DFT results

HfTa2Si2N6 in R-3m was studied in DFT-r2SCAN, where its ρ equals 9.46 g/cm³, its E_hull (compound itself excluded from the hull) equals 90 meV atom⁻¹ and its crystal binding energy relative to isolated atoms equals 6.83 eV per atom. Within r²SCAN+rVV10, tetragonal AlFe in P4/mmm, no. 123 is found to have a ρ of 5.50 g/cm³, a crystal binding energy relative to isolated atoms of 4.53 eV per atom and a Fermi-level density of states of 0.517 per eV per atom. Measurements on AlFe (Pm-3m) find a density of 5.56 g/cm³.